Calculated properties

BaNi(SeO4)2 [R-3]
functional: r2SCAN+U
remark: the magnetic order is undecided
maximum magnetic moment on an individual atom: 1.73 μ_B
μ_0M_s: 0.14 T
FM stabilisation energy against the most favourable competing order: 0.0 meV per magnetic atom

nickel palladium oxide (NiPd2O5) [Cc]
functional: r2SCAN+U
maximum magnetic moment on an individual atom: 1.61 μ_B
μ_0M_s: 0.00 T
magnitude of the spin polarization at the Fermi level: 0.00 %
FM stabilisation energy against the most favourable competing order: -10 meV per magnetic atom

titanium oxide (Ti5O8) [Cmc21]
functional: r2SCAN+U
maximum magnetic moment on an individual atom: 0.68 μ_B
μ_0M_s: 0.00 T
FM stabilisation energy against the most favourable competing order: -3 meV per magnetic atom

NiCr3O6 [P-1]
functional: r2SCAN+U
maximum magnetic moment on an individual atom: 2.39 μ_B
μ_0M_s: 0.00 T
FM stabilisation energy against the most favourable competing order: -26 meV per magnetic atom

scandium cobalt germanide (ScCoGe) [P-62m]
functional: r2SCAN
remark: the magnetic order is undecided
maximum magnetic moment on an individual atom: 1.50 μ_B
μ_0M_s: 0.00 T
magnitude of the spin polarization at the Fermi level: 0.00 %
FM stabilisation energy against the most favourable competing order: -35 meV per magnetic atom

silver ruthenium chloride (Ag3RuCl6) [P-31c]
functional: r2SCAN+rVV10
maximum magnetic moment on an individual atom: 0.69 μ_B
μ_0M_s: 0.00 T
FM stabilisation energy against the most favourable competing order: -2 meV per magnetic atom

AgV2O5 [Pnma]
functional: r2SCAN+U
remark: the magnetic order is undecided
maximum magnetic moment on an individual atom: 0.63 μ_B
μ_0M_s: 0.11 T
FM stabilisation energy against the most favourable competing order: -1 meV per magnetic atom

strontium lanthanum nickel telluride (SrLa2NiTe5) [P21/m]
functional: r2SCAN
remark: the magnetic order is undecided
maximum magnetic moment on an individual atom: 0.50 μ_B
μ_0M_s: 0.00 T
magnitude of the spin polarization at the Fermi level: 0.00 %
FM stabilisation energy against the most favourable competing order: -2 meV per magnetic atom

barium iridium oxide (BaIr2O6) [P4/m]
functional: r2SCAN
maximum magnetic moment on an individual atom: 0.44 μ_B
μ_0M_s: 0.00 T
magnitude of the spin polarization at the Fermi level: 0.00 %
FM stabilisation energy against the most favourable competing order: -10 meV per magnetic atom

intermetallic Co2Zn3 [I4/mmm]
functional: r2SCAN+rVV10
maximum magnetic moment on an individual atom: 1.56 μ_B
μ_0M_s: 0.56 T
magnitude of the spin polarization at the Fermi level: 5 %
FM stabilisation energy against the most favourable competing order: 11 meV per magnetic atom

AuAl2TiS5 [Pmmm]
functional: r2SCAN+rVV10
maximum magnetic moment on an individual atom: 0.63 μ_B
μ_0M_s: 0.00 T
magnitude of the spin polarization at the Fermi level: 0.00 %
FM stabilisation energy against the most favourable competing order: -7 meV per magnetic atom

CdFeInTiO6 [Pmn21]
functional: r2SCAN+U
maximum magnetic moment on an individual atom: 3.87 μ_B
μ_0M_s: 0.00 T
FM stabilisation energy against the most favourable competing order: -161 meV per magnetic atom

potassium silver iron sulfide (KAgFe2S4) [Pc]
functional: r2SCAN
maximum magnetic moment on an individual atom: 3.37 μ_B
μ_0M_s: 0.00 T
FM stabilisation energy against the most favourable competing order: -516 meV per magnetic atom

CrTiO4 [Cmmm]
functional: r2SCAN+U
maximum magnetic moment on an individual atom: 1.94 μ_B
μ_0M_s: 0.39 T
magnitude of the spin polarization at the Fermi level: 100 %
FM stabilisation energy against the most favourable competing order: 28 meV per magnetic atom

lanthanum nickel oxide (La3NiO4) [P3m1]
functional: r2SCAN
remark: the magnetic order is undecided
maximum magnetic moment on an individual atom: 0.42 μ_B
μ_0M_s: 0.01 T
magnitude of the spin polarization at the Fermi level: 19 %
FM stabilisation energy against the most favourable competing order: 0.0 meV per magnetic atom

iron zinc carbide (Fe2Zn2C) [P-3m1]
functional: r2SCAN
maximum magnetic moment on an individual atom: 1.62 μ_B
μ_0M_s: 0.66 T
magnitude of the spin polarization at the Fermi level: 14 %
FM stabilisation energy against the most favourable competing order: 21 meV per magnetic atom

Ca4VO5 [R-3m]
functional: r2SCAN
maximum magnetic moment on an individual atom: 2.18 μ_B
μ_0M_s: 0.00 T
FM stabilisation energy against the most favourable competing order: -110 meV per magnetic atom

indium titanium fluoride (InTiF6) [P-1]
functional: r2SCAN+U
remark: the magnetic order is undecided
maximum magnetic moment on an individual atom: 0.72 μ_B
μ_0M_s: 0.10 T
FM stabilisation energy against the most favourable competing order: 0.0 meV per magnetic atom

intermetallic NbVMn4 [F-43m]
functional: r2SCAN
maximum magnetic moment on an individual atom: 2.63 μ_B
μ_0M_s: 0.00 T
magnitude of the spin polarization at the Fermi level: 0.00 %

barium cobalt nitride (BaCo4N2) [Cmmm]
functional: r2SCAN
remark: the magnetic order is undecided
maximum magnetic moment on an individual atom: 1.78 μ_B
μ_0M_s: 0.00 T
magnitude of the spin polarization at the Fermi level: 0.00 %
FM stabilisation energy against the most favourable competing order: -2 meV per magnetic atom

chromium titanium fluoride (CrTiF7) [C2221]
functional: r2SCAN+U+rVV10
maximum magnetic moment on an individual atom: 2.40 μ_B
μ_0M_s: 0.00 T
FM stabilisation energy against the most favourable competing order: -10.7 meV per magnetic atom

YCuMnO4 [P2/m]
functional: r2SCAN+U
maximum magnetic moment on an individual atom: 3.26 μ_B
μ_0M_s: 0.00 T
FM stabilisation energy against the most favourable competing order: -38 meV per magnetic atom

cerium scandium cadmium hydride (CeScCdH7) [Cm]
functional: r2SCAN+rVV10
remark: the magnetic order is undecided
maximum magnetic moment on an individual atom: 0.90 μ_B
μ_0M_s: 0.00 T
magnitude of the spin polarization at the Fermi level: 4 %

manganese vanadium oxide (MnVO3) [Cmcm]
functional: r2SCAN+U
maximum magnetic moment on an individual atom: 4.01 μ_B
μ_0M_s: 0.94 T
FM stabilisation energy against the most favourable competing order: 4 meV per magnetic atom